Computed values

Crystal; System; Theory; Remark; Piezoelectric charge constant d33,f of a clamped film, perpendicular to the film plane [pm/V]
wurtzite AlN co-doped with Mg (8.33% of cation sites) and Si (8.33% of cation sites); (0001) film at +1% biaxial strain, one quasi-random Al40Mg4Si4N48 cell, single domain; DFT-r2SCAN; the same calculation in r2SCAN+rVV10 missed its lab check; 4.88
wurtzite GaN with Mg on 16.7% of the cation sites and Ti on 16.7% of the cation sites; (0001) film at -2% biaxial strain, one quasi-random Ga32Mg8Ti8N48 cell, single domain; r²SCAN+rVV10; this method missed its lab check; 2.18
ferroelectric orthorhombic (Pca2_1) Hf0.5Zr0.5O2 with 1.56% uncompensated oxygen vacancies (per O site); (111) film at -2% biaxial strain, one quasi-random Hf16Zr16O63 cell, single domain, axis 1 the long one and 3 along the polarization as counted from fluorite; DFT-PBEsol; not checked against measurements; -3.63
polar orthorhombic (Pca21) HfO2 with Ba on 3.12% of the cation sites and compensating vacancies on 1.56% of the O sites; (111) film at -1% biaxial strain, one quasi-random Hf31BaO63 cell, single domain, axis 1 the long one and 3 along the polarization as counted from fluorite; DFT-r2SCAN; not checked against measurements; -3.01